DFT results

amorphous oxide with a metal composition of In:Ga:Zn = 1:3:2, Zn atom (bonded to 4 O; 3.25 Å from the defect) at interstitial H (charge -1; as a hydroxyl; nearest metals Ga at 2.3 Å, Zn at 2.6 Å, Ga at 2.7 Å, Zn at 2.9 Å and Zn at 3.3 Å) / LAK on r²SCAN geometries (remark: such values missed their lab check; a learned potential made the glass; metals trap two of the electrons, and in HSE06 such forms are almost never as stable as charge +1) / nuclear quadrupole coupling constant C_Q of ⁶⁷Zn 41.1 MHz